{"formula": "zinc blende ZnS with Mg on 4.17% of the cation sites", "case": "stress-free, one quasi-random Zn46Mg2S48 cell", "xc": "r2SCAN meta-GGA", "remark": "not checked against measurements", "relative energy (wurtzite phase = 0) [meV per formula unit]": -4.5}
{"formula": "B+Y co-substituted rocksalt AlN (cation-site fractions: 4.17% B, 4.17% Y)", "case": "σ = 0, single SQS configuration, Al44B2Y2N48", "xc": "r2SCAN meta-GGA", "remark": "the same calculation in r2SCAN+rVV10 missed its lab check", "relative energy (wurtzite phase = 0) [meV per formula unit]": 389.5}
{"formula": "Be+Sn co-substituted rocksalt AlN (cation-site fractions: 12.5% Be, 12.5% Sn)", "case": "σ = 0, single SQS configuration, Al36Be6Sn6N48", "xc": "r2SCAN meta-GGA", "remark": "the same calculation in r2SCAN+rVV10 missed its lab check", "relative energy (wurtzite phase = 0) [meV per formula unit]": 421.5}
{"formula": "Mg+Hf co-substituted rocksalt Al0.75Sc0.25N (cation-site fractions: 2.08% Mg, 2.08% Hf)", "case": "σ = 0, single SQS configuration, Al34Sc12HfMgN48", "xc": "DFT-LDA", "remark": "the same calculation in r2SCAN+rVV10 missed its lab check", "relative energy (wurtzite phase = 0) [meV per formula unit]": 43.2}